The initial uptake of (cyclopentadienyl)tris(dimethylamido)hafnium after the inhibitor butylamine (100 Pa; a layer with a one-molecule gap in each cell wherever it stays) on pristine Ru(0001) compared to a-HfO2 with a surface OH density of 6.7 per nm² (precursor supplied at 10 Pa) was studied in transition-state theory on optB88-vdW//r2SCAN+rVV10 (no better than guessing on published processes) (remark: r2SCAN+rVV10 missed its lab check on sticking probabilities; first steps on ideal surfaces, not a film's selectivity; one patch of a glass that a learned potential made; this approach missed its lab check on selectivity; uptake on Ru(0001) may be too high), where its decadic logarithm of the uptake rate ratio r(Ru(0001))/r(HfO2) at 150 °C equals 0.0.